Simulation summary

With DFT-PBEsol, we obtain for rhombohedral Rb₂MgC₂O₆ (R-3m, no. 166) a lowest optical phonon frequency at Γ (imaginary shown as negative) of 72.74 cm^-1, a relative permittivity εr (electronic contribution, averaged over directions) of 2.672, a directionally averaged long-wavelength refractive index of 1.635 and an optical birefringence (extraordinary minus ordinary) of -0.170.
Calculations on hexagonal Ti₂Hf₃CN₄ (P-6m2, no. 187) with DFT-r2SCAN yield a lowest optical phonon frequency at Γ (imaginary shown as negative) of 40.19 cm^-1.
Calculations on GeClI (Pnma) with r²SCAN+rVV10 yield a lowest optical phonon frequency at Γ (imaginary shown as negative) of 28.93 cm^-1.
Calculations on Ga4B2As3Sb3 (P3m1) (+1% biaxial strain in the (0001) plane) with N12 yield a lowest optical phonon frequency at Γ (imaginary shown as negative) of 36.98 cm^-1.
With PET-OMAD-S (machine-learned potential), we obtain for BaCuP (P-6m2) a lowest optical phonon frequency at Γ (imaginary shown as negative) of 108.5 cm^-1.
Calculations on trigonal Cd₃MgS₃Te (P3m1, no. 156) with DFT-PBEsol yield a lowest optical phonon frequency at Γ (imaginary shown as negative) of 23.29 cm^-1.
With DFT-HSE06, we obtain for orthorhombic Sc₂ZrPt₃ (Immm, no. 71) a lowest optical phonon frequency at Γ (imaginary shown as negative) of 67.18 cm^-1.
Calculations on orthorhombic Cs₂La₂ZnCdSe₆ (Amm2, no. 38) with DFT-PBEsol yield a lowest optical phonon frequency at Γ (imaginary shown as negative) of 26.68 cm^-1, a relative permittivity εr (electronic contribution, averaged over directions) of 5.489 and a directionally averaged long-wavelength refractive index of 2.343.
With SevenNet-0 (machine-learned potential), we obtain for hexagonal ScNiGe (P-62m, no. 189) a lowest optical phonon frequency at Γ (imaginary shown as negative) of 91.59 cm^-1.
Calculations on tetragonal Ba₂AgCuTe₂F₂ (P-4m2, no. 115) (under an applied pressure of 4 GPa) with DFT-PBEsol yield a lowest optical phonon frequency at Γ (imaginary shown as negative) of 14.49 cm^-1.
Calculations on SnGe (P-3m1) with GFN1-xTB (tight binding) yield a lowest optical phonon frequency at Γ (imaginary shown as negative) of 15.97 cm^-1.
Calculations on tetragonal AgZn₂AlSe₄ (I-42m, no. 121) with PET-OMAD-S (machine-learned potential) yield a lowest optical phonon frequency at Γ (imaginary shown as negative) of 48.01 cm^-1, a mean κ_lat (T = 300 K) of 3.764 W m-1 K-1, a phonon thermal conductivity perpendicular to the c-axis at 300 K of 3.860 W m-1 K-1, a c-axis lattice thermal conductivity at 300 K of 3.570 W m-1 K-1 and an average lattice thermal conductivity of the isotopically pure crystal at 300 K of 3.819 W m-1 K-1.
With DFT-HSE06, we obtain for MoNi5 (Cmmm) (at 2 GPa) a lowest optical phonon frequency at Γ (imaginary shown as negative) of 163.8 cm^-1.
Calculations on LaInAlGe2 (P3m1) with PET-OMAD-S (machine-learned potential) yield a lowest optical phonon frequency at Γ (imaginary shown as negative) of 75.43 cm^-1.
With DFT-HSE06, we obtain for monoclinic CuNiGe₃O₈ (Cm, no. 8) ((100) plane strained biaxially by -2.25%) a lowest optical phonon frequency at Γ (imaginary shown as negative) of 159.7 cm^-1.
Calculations on orthorhombic SrSnO₂ (Pmmn, no. 59) with SevenNet-0 (machine-learned potential) yield a lowest optical phonon frequency at Γ (imaginary shown as negative) of 31.56 cm^-1.